Simulation summary

r2SCAN gives tetragonal La₂Zn₄Al₃Si [P4̄m2, no. 115] a 5d-projected local density of states at the Fermi level per eV per lanthanum atom of 0.48, a 4f-projected local density of states at the Fermi level per eV per lanthanum atom of 0.10, a 3d-projected local density of states at the Fermi level per eV per zinc atom of 0.011, a 3p-projected local density of states at the Fermi level per eV per aluminum atom of 0.28 and a 3p-projected local density of states at the Fermi level per eV per silicon atom of 0.21.
r2SCAN+rVV10 gives CuMo6Te6 [C2] a 3d-projected local density of states at the Fermi level per eV per copper atom of 0.22, a 4d-projected local density of states at the Fermi level per eV per molybdenum atom of 0.29, a 5s-projected local density of states at the Fermi level per eV per tellurium atom of 0.004 and a 5p-projected local density of states at the Fermi level per eV per tellurium atom of 0.32.
r2SCAN gives cubic Nb₃Mn [Fm3̄m, no. 225] a 4d-projected local density of states at the Fermi level per eV per niobium atom of 0.77 and a 3d-projected local density of states at the Fermi level per eV per manganese atom of 1.01.
r2SCAN predicts that monoclinic Sr₂In₃Sn₂ [C2/m, no. 12] has a 4d-projected local density of states at the Fermi level per eV per strontium atom of 0.26, a 5s-projected local density of states at the Fermi level per eV per indium atom of 0.053, a 5p-projected local density of states at the Fermi level per eV per indium atom of 0.21, a 5s-projected local density of states at the Fermi level per eV per tin atom of 0.029 and a 5p-projected local density of states at the Fermi level per eV per tin atom of 0.25.
r2SCAN predicts that tetragonal LaZn₂Si₂ [P4/mmm, no. 123] has a 5d-projected local density of states at the Fermi level per eV per lanthanum atom of 0.42, a 4f-projected local density of states at the Fermi level per eV per lanthanum atom of 0.13, a 3d-projected local density of states at the Fermi level per eV per zinc atom of 0.013 and a 3p-projected local density of states at the Fermi level per eV per silicon atom of 0.23.
r2SCAN gives tetragonal ordered Ni₃Ge₀.₂₅Si₀.₇₅ [P4/mmm, no. 123] a 3d-projected local density of states at the Fermi level per eV per nickel atom of 0.66, a 4s-projected local density of states at the Fermi level per eV per germanium atom of 0.00, a 4p-projected local density of states at the Fermi level per eV per germanium atom of 0.058 and a 3p-projected local density of states at the Fermi level per eV per silicon atom of 0.051.
r2SCAN gives CaAg4Au4 [I4/mmm] a 3d-projected local density of states at the Fermi level per eV per calcium atom of 0.30, a 4d-projected local density of states at the Fermi level per eV per silver atom of 0.045 and a 5d-projected local density of states at the Fermi level per eV per gold atom of 0.064.
r2SCAN predicts that Nb7Fe6B8 [P6/m] has a 4d-projected local density of states at the Fermi level per eV per niobium atom of 0.36, a 3d-projected local density of states at the Fermi level per eV per iron atom of 0.54 and a 2p-projected local density of states at the Fermi level per eV per boron atom of 0.065.
r2SCAN predicts that tetragonal Y₅Pd₄Pt [P4/mmm, no. 123] has a 4d-projected local density of states at the Fermi level per eV per yttrium atom of 0.61, a 4d-projected local density of states at the Fermi level per eV per palladium atom of 0.17 and a 5d-projected local density of states at the Fermi level per eV per platinum atom of 0.21.
r2SCAN gives monoclinic CoIr₆Zn [C2/m, no. 12] a 3d-projected local density of states at the Fermi level per eV per cobalt atom of 1.02, a 5d-projected local density of states at the Fermi level per eV per iridium atom of 0.62 and a 3d-projected local density of states at the Fermi level per eV per zinc atom of 0.019.
r2SCAN gives Mg5Ag [Cm] a 4d-projected local density of states at the Fermi level per eV per silver atom of 0.023.
r2SCAN gives MgNi4Zn3 [P4/mmm] a 3d-projected local density of states at the Fermi level per eV per nickel atom of 0.28 and a 3d-projected local density of states at the Fermi level per eV per zinc atom of 0.010.